DFT results

r2SCAN+rVV10 run on M-phase (P21/c) ZrO2 (100) film with 8 layers of metal ions and vacuum on both sides, bare (remark: not checked against measurements) finished: cation Bader charge averaged over cation layer 1 on both sides (layer 1 = outermost) = 2.58 e, cation Bader charge averaged over cation layer 2 on both sides (layer 1 = outermost) = 2.66 e, cation Bader charge averaged over cation layer 3 on both sides (layer 1 = outermost) = 2.67 e, cation Bader charge averaged over cation layer 4 on both sides (layer 1 = outermost) = 2.67 e